Simulation summary

crystal; functional; remark; result
P61 In2Se3(10-10) on Pm-3m BaSnO3(110); r2SCAN+rVV10; -; "work of separation 0.768 J/m²; shortest distance across 1.80 Å; interface dipole 0.603 eV"
BaF2(110) [Fm-3m] grown on Sc2Se3(001) [Fddd]; r2SCAN+rVV10; -; "work of separation 0.994 J/m²; shortest distance across 1.98 Å; interface dipole -1.68 eV"
CrB(010) [Cmcm] grown on ScPd3(100) [Pm-3m]; r2SCAN+rVV10; -; "work of separation 5.00 J/m²; shortest distance across 2.45 Å; contact potential -0.372 eV"
SnF4(001) [I4/mmm] grown on SnF3(100) [Fm-3m]; r2SCAN+rVV10; -; "work of separation 0.430 J/m²; shortest distance across 2.05 Å; interface dipole 0.679 eV"
In(101)–Hf-terminated SrHfO3(101) interface; r2SCAN+rVV10; this method failed a lab check: a work of adhesion's change between two substrates; "work of separation 0.750 J/m²; work of adhesion (at most twice the metal's surface energy) 0.751 J/m²; contact angle 63.0 degrees"
Au(110) [Fm-3m] grown on Al2O3(01-12) [R-3c], coincidence cell 2; r2SCAN+rVV10; this method failed a lab check: work of separation; work of separation 0.897 J/m²
Co2MnSi(110) [Fm-3m] grown on CaZrO3(100) [Pnma]; r2SCAN+rVV10; this method failed a lab check: work of separation; work of separation 1.59 J/m²
MoO3(100) [Pnma] grown on LaSeF(10-10) [P63/mmc]; r2SCAN+rVV10; -; "work of separation 0.407 J/m²; shortest distance across 2.49 Å; interface dipole 1.65 eV"
V(110)–Nb2C(01−11) interface; r2SCAN+rVV10; -; "work of separation 4.67 J/m²; work of adhesion (at most twice the metal's surface energy) 4.67 J/m²; contact angle 53.3 degrees; spacing 1.69 Å"
Co(10-11) [P63/mmc] grown on V6C5(0001) [P3112], coincidence cell 2; r2SCAN+rVV10; -; "work of separation 5.25 J/m²; shortest distance across 1.89 Å; contact potential -0.694 eV"
BaHI(001) [P4/nmm] grown on AgAlTe2(101) [I-42d]; r2SCAN+rVV10; -; "work of separation 0.162 J/m²; shortest distance across 3.08 Å; interface dipole -0.232 eV"
Fm-3m NaF(100) on I-42d CuAlS2(101); r2SCAN+rVV10; -; "work of separation 0.582 J/m²; shortest distance across 1.73 Å; interface dipole -2.47 eV"
W(100) [Im-3m] grown on Al2O3(01-12) [R-3c], coincidence cell 2; r2SCAN+rVV10; this method failed a lab check: work of separation; work of separation 2.20 J/m²
SrTiO3(100) [Pm-3m] grown on InGaP2(001) [P-4m2] [zincblende (100)], coincidence cell 4; r2SCAN+rVV10; -; "work of separation 1.37 J/m²; shortest distance across 1.86 Å; interface dipole -0.414 eV"
Pcca BiGaO3(001) on R-3m Bi2GeTe4(0001); r2SCAN+rVV10; -; "work of separation 0.327 J/m²; shortest distance across 3.02 Å; interface dipole 0.136 eV"
Sb2Se3(100) [Pnma] grown on Sb2S3(100) [Pnma]; r2SCAN+rVV10; -; "work of separation 0.427 J/m²; shortest distance across 3.38 Å; interface dipole -0.0783 eV"